The Zn_Si–Fe_i pair in diamond cubic Si (Fd-3m, no. 227) (ground-state structure at each charge state q) was studied in DFT-HSE06, where its trace of the relaxation volume tensor for q = -1, EF at the VBM equals 6.2 Å3, its relaxation volume (charge state -1, electron reservoir at the CBM) equals 9.1 Å3, its slope of defect formation energy vs. (001) biaxial tensile strain, charge state -1, Fermi level at VBM equals -48 meV/%, its minimum ∂E_form/∂ε over orientations, uniaxial tension along [110] with lateral relaxation, charge state -1, Fermi level at Ev equals -31 meV/% and its max. dE_f/dε over orientations (uniaxial stress ∥ [110], tensile ε > 0, q = -1, EF = E_VBM) equals -13 meV/%.